{"formula": "K at an Ta site in a-Ru37Ta37N26", "case": "mean of the per-site values", "xc": "RPBE on r2SCAN geometries", "remark": "not checked against measurements; a learned potential made the glass; only 1 site gave a value; sites were chosen for an easy hop of the host's atom", "barrier to hop into a neighbouring Ta vacancy [eV]": 0.23, "activation energy of the vacancy hop relative to Ta's own (barrier difference less binding) [eV]": -1.39}
{"formula": "Sn at an Ta site in a-Ta4N", "case": "mean of the per-site values", "xc": "RPBE on r2SCAN geometries", "remark": "not checked against measurements; a learned potential made the glass; other atoms move most in some hops; some hops don't start from their lowest state; only 2 sites gave a value; sites were chosen for an easy hop of the host's atom", "barrier to hop into a neighbouring Ta vacancy [eV]": 1.05}
{"formula": "Ta-site V in amorphous Ru50Ta50", "case": "mean of the per-site values", "xc": "PBEsol on r2SCAN geometries", "remark": "not checked against measurements; a learned potential made the glass; only 1 site gave a value; sites were chosen for an easy hop of the host's atom", "barrier to hop into a neighbouring Ta vacancy [eV]": 0.52}
{"formula": "Li at an Ta site in a-Cu50Ta50", "case": "mean of the per-site values", "xc": "PBEsol on r2SCAN geometries", "remark": "not checked against measurements; a learned potential made the glass; some hops end in hardly any well; only 1 site gave a value; sites were chosen for an easy hop of the host's atom", "barrier to hop into a neighbouring Ta vacancy [eV]": 0.07}